Computed values

Si0.5Ge0.5/Si0.71875Ge0.28125 on Si0.5Ge0.5(001) by HSE06 with spin–orbit coupling -> CBM of the second layer relative to the first layer -0.213 eV, VBM of the first layer relative to the second layer 0.128 eV, theoretical energy gap of the first layer 0.968 eV, theoretical energy gap of the second layer 0.883 eV
Fm-3m Pd (111) deposited on R-3m Bi2Se3 (0001) by r2SCAN+rVV10 with HSE06 band edges (remark: this method failed a lab check: a barrier's change between two metals on one substrate) -> EF − Ev at the interface 0.821 eV
P-3m1 CaCd2Sb2 (0001)/Pm-3m SrTiO3 (100) interface by r2SCAN+rVV10 -> work of separation 0.862 J m-2, shortest interfacial contact distance 2.28 angstrom, dipole-induced potential shift at the interface 2.01 eV
P63/mmc Ta4AlC3 (0001)/R-3m Sb (0001) interface by r2SCAN+rVV10 -> work of separation 1.87 J m-2, shortest interfacial contact distance 2.74 angstrom, V_CPD 0.661 eV
Fm-3m Ag (111) deposited on Pn-3m Cu2O (111) by r2SCAN+rVV10 with HSE06 band edges (remark: this method failed a lab check: a barrier's change between two metals on one substrate) -> Ec − EF at the interface 0.896 eV, EF − Ev at the interface 1.06 eV
Fm-3m GeTe (100) deposited on Pm-3m BaSnO3 (100), coincidence cell 3 by r2SCAN+rVV10 with HSE06 band edges -> VBM of the film relative to the substrate 3.01 eV, CBM of the film relative to the substrate 0.712 eV
MgSnP2 in I-42d by DFT-HSE06 -> theoretical minimum vertical gap between the valence and conduction bands 2.10 eV, theoretical band gap including spin-orbit coupling 2.09 eV
PtTeSe/MoO3 bilayer by r2SCAN+rVV10 with HSE06 band edges (remark: unreliable, as it has next to no gap; this method failed a lab check: barrier for holes) -> VBM of the bottom layer relative to the top layer -2.71 eV